According to r2SCAN meta-GGA, CsRbBr2 (P-6m2) (3 + 3 superlattice) has a density of 3.498 g/cm3, a mean NN distance of 3.550 Å, a lattice constant a of 4.875 Å, a unit-cell parameter c of 26.16 Å, an average distance between Cs and its 6 nearest neighbours of 3.619 Å and an average distance between Rb and its 6 nearest neighbours of 3.503 Å.
At the HSE06 hybrid DFT level, K3Cs2ClI4 (Immm) shows a density of 3.155 g/cm3, a mean NN distance of 3.517 Å, a lattice constant a of 5.088 Å, a cell length b of 7.463 Å, a unit-cell parameter c of 25.67 Å and an average distance between Cs and its 6 nearest neighbours of 3.691 Å.